First-principles data

Crystal	Case	Method	Remark	⁶⁷Zn NMR quadrupolar coupling parameter C_Q [MHz]
a-GaZnO (Ga:Zn = 1:2)	Zn atom (bonded to 4 O; to 5 O without the defect; 2.26 Å from the defect) at an O vacancy (charge +2; the missing O was bonded to 1 Ga and 3 Zn; nearest metals Ga at 1.8 Å, Zn at 2.2 Å, Zn at 2.3 Å, Zn at 2.3 Å and Zn at 3.1 Å)	HSE06 on r2SCAN geometries	such values missed their lab check; a learned potential made the glass	32.9